Computed values

compound & symmetry & system & measured & method & remark & result \\
\hline
Cu$_3$Sn & P6$_3$/mmc, No. 194 & -1.2% biaxial strain in the (11-20) plane & - & r2SCAN & - & reflectance R at λ = 589 nm 60.04 %; optical constant n at 589 nm 2.890; k (589 nm) 3.714; optical constant n at 193 nm 1.273; k (193 nm) 2.057 \\
Rb$_2$N$_2$F & C2/m, No. 12 & - & - & PBEsol & - & reflectance R at λ = 589 nm 0.546 %; optical constant n at 589 nm 1.140; k (589 nm) 0.074; optical constant n at 193 nm 1.674; k (193 nm) 0.056 \\
MgZr$_3$C & Pm$\bar{3}$m, No. 221 & - & - & SCAN & - & reflectance R at λ = 589 nm 46.59 %; optical constant n at 589 nm 3.611; k (589 nm) 2.404; optical constant n at 193 nm 1.802; k (193 nm) 2.149 \\
Ba$_2$CuO$_3$ & Immm, No. 71 & +2.4% biaxial strain in the (001) plane & - & r2SCAN & - & reflectance R at λ = 589 nm 12.47 %; optical constant n at 589 nm 2.073; k (589 nm) 0.174; optical constant n at 193 nm 2.085; k (193 nm) 0.639 \\
ordered Mg$_{0.25}$Zn$_{0.75}$Se$_{0.5}$Te$_{0.5}$ & Cmmm, No. 65 & on the lattice of MgCd3Se2Te2 & - & PBEsol & - & reflectance R at λ = 589 nm 43.13 %; optical constant n at 589 nm 4.375; k (589 nm) 1.371; optical constant n at 193 nm 1.466; k (193 nm) 2.021 \\
BaZrO$_3$ & I4/mcm, No. 140 & +6.75% shear strain between [100] and [001] & - & G0W0+BSE & - & reflectance R at λ = 589 nm 14.56 %; optical constant n at 589 nm 2.234 \\
SnC6Si & Amm2 & - & - & rSCAN & doubtful: the k-mesh, or the interpolation on it, may be too coarse & reflectance R at λ = 589 nm 13.62 %; optical constant n at 589 nm 1.580; k (589 nm) 0.812 \\
Cd$_3$SbBr$_3$ & Pm$\bar{3}$m, No. 221 & -3.6% biaxial strain in the (111) plane & - & LDA & - & reflectance R at λ = 589 nm 30.45 %; optical constant n at 589 nm 2.912; k (589 nm) 1.202; optical constant n at 193 nm 1.408; k (193 nm) 1.223 \\
ordered Pd$_2$CuIn$_{0.5}$Ga$_{0.5}$ & I4/mmm, No. 139 & - & - & AM05 & - & reflectance R at λ = 589 nm 61.20 %; optical constant n at 589 nm 2.481; k (589 nm) 3.668; optical constant n at 193 nm 1.462; k (193 nm) 1.677 \\
NiSi & Pmmn, No. 59 & +3.38% shear strain between [001] and [010] & NiSi (Pnma): refractive index = 2.599 (at 619.9 nm, polycrystalline film) & PBEsol & - & reflectance R at λ = 589 nm 52.51 %; optical constant n at 589 nm 3.415; k (589 nm) 3.045; optical constant n at 193 nm 1.748; k (193 nm) 2.743 \\
Sr$_2$RuCoO$_6$ & C2/m, No. 12 & - & - & r2SCAN & - & reflectance R at λ = 589 nm 34.40 %; optical constant n at 589 nm 2.063; k (589 nm) 1.788; optical constant n at 193 nm 1.288; k (193 nm) 0.921 \\
TaCoNi2 & Amm2 & - & - & TM & - & reflectance R at λ = 589 nm 61.02 %; optical constant n at 589 nm 4.739; k (589 nm) 3.962; optical constant n at 193 nm 1.158; k (193 nm) 2.483 \\
Ru$_4$Pd$_4$Ni & I4/mmm, No. 139 & +2% uniaxial strain along [001] & - & r2SCAN & - & reflectance R at λ = 589 nm 77.00 %; optical constant n at 589 nm 2.652; k (589 nm) 5.727; optical constant n at 193 nm 0.755; k (193 nm) 2.123 \\
Zr$_2$AuIn$_3$ & R$\bar{3}$m, No. 166 & - & - & SOGGA11 & - & reflectance R at λ = 589 nm 47.48 %; k (589 nm) 2.551; optical constant n at 193 nm 0.894; k (193 nm) 2.304 \\
SnGeS$_3$ & P$\bar{3}$1m, No. 162 & - & - & rev-vdW-DF2 & - & reflectance R at λ = 589 nm 34.38 %; optical constant n at 589 nm 3.381; k (589 nm) 1.190; optical constant n at 193 nm 1.712; k (193 nm) 2.205 \\
HfAgZn2 & Fm-3m & - & - & r2SCAN & - & reflectance R at λ = 589 nm 47.73 %; optical constant n at 589 nm 2.631; k (589 nm) 2.637; optical constant n at 193 nm 1.578; k (193 nm) 2.056 \\